PBEsol on HSE06 geometries predicts that the N_{O}–N_{O} complex in monoclinic HfO2 (charge +2, spin 1, on the O site with 3 Hf at a mean 2.08 Å and the O site with 3 Hf at a mean 2.08 Å, about C1 symmetry, nucleus: Hf with 6 O at 2.06 to 2.22 Å and 1 N at 2.26 Å, 2.26 Å from the atom with the most spin) (remark: the isotropic part lacks core polarization) has an isotropic hyperfine coupling constant of ¹⁷⁷Hf of 31.1 MHz and a dipolar ¹⁷⁷Hf hyperfine coupling constant T (A∥ = a_iso + 2T) of 3.88 MHz.